Calculated properties

* CaYCuAs2 in P6_3mc, no. 186: r2SCAN meta-GGA occupation n_4d per Y atom 2.0, occupation n_3d per Cu atom 9.8, mean energy of the filled copper 3d states measured from the Fermi level -3.52 eV, occupation n_4s per As atom 1.6, mean energy of the filled arsenic 4s states measured from the Fermi level -11.03 eV, occupation n_4p per As atom 4.4
* FeB in I4_1/amd, no. 141: r2SCAN meta-GGA occupation n_3d per Fe atom 6.7, mean energy of the filled iron 3d states measured from the Fermi level -3.27 eV, occupation n_2p per B atom 2.7, mean energy of the filled boron 2p states measured from the Fermi level -5.74 eV
* PtAuIn4 in P4/mmm, no. 123: r2SCAN meta-GGA occupation n_5d per Pt atom 9.0, mean energy of the filled platinum 5d states measured from the Fermi level -3.55 eV, occupation n_5d per Au atom 9.5, mean energy of the filled gold 5d states measured from the Fermi level -5.34 eV, occupation n_5s per In atom 1.1, mean energy of the filled indium 5s states measured from the Fermi level -5.79 eV
* NaAl(SeO4)2 in C2/m: r2SCAN meta-GGA occupation n_3p per Al atom 0.7, Al 3p-band center vs. VBM (occupied states) -5.78 eV, occupation n_4p per Se atom 1.4, Se 4p-band center vs. VBM (occupied states) -5.77 eV, occupation n_2p per O atom 4.9, O 2p-band center vs. VBM (occupied states) -2.58 eV